Calculated properties

crystal & space group & case & functional & remark & result \\
\hline
freestanding ZrO$_{2}$ membrane with (101) faces and 8 cation layers, derived from the polar oIII polymorph (Pca2_1) & - & bulk P along [001], 3 surface oxygen per face per 37 Å² cell replaced, each by 2 fluorine atoms & r2SCAN+rVV10 & not checked against measurements; it may have no barrier to the lower form; only metastable & vacuum level on the side the polarization points toward minus that on the opposite side -1.28 eV \\
Si$_{2}$W & No. 139 & sulfur interstitial migration, fastest diffusion direction, in the (001) plane, p(H$_{2}$S) = p(H$_{2}$) = 1 bar, assuming a dilute solution and no compound formation & r2SCAN + harmonic transition-state theory & not checked against measurements & base-10 logarithm of the permeability in atoms per meter per second at 100 °C -94.0; base-10 logarithm of the permeability in atoms per meter per second at 400 °C -43.4; base-10 logarithm of the permeability in atoms per meter per second at 800 °C -19.9 \\